{"formula": "tetragonal SbTaO4", "sg": "I41/a, no. 88", "xc": "WC", "formation enthalpy [eV atom⁻¹]": -2.20}
{"formula": "monoclinic Ca4TeSI2", "sg": "P2/m, no. 10", "xc": "optPBE-vdW", "formation enthalpy [eV atom⁻¹]": -1.65}
{"formula": "hexagonal RuRh3 intermetallic", "sg": "P-6m2, no. 187", "xc": "DFT (PBEsol)", "formation enthalpy [eV atom⁻¹]": 0.02}
{"formula": "tetragonal vanadium nitride V4N3", "sg": "I4/mmm, no. 139", "xc": "HSE06 hybrid DFT", "formation enthalpy [eV atom⁻¹]": -1.09}